When trigonal Pt2ZrLaGe2 (P-3m1) is calculated with HSE06 hybrid DFT (remark: doubtful: it includes the strain energy of another functional's geometry), the formation energy is -1.20 eV/atom. We ran r2SCAN+rVV10 on tetragonal Al4NiCo5Ta2 (I4/mmm) and found that its formation energy is -0.40 eV/atom.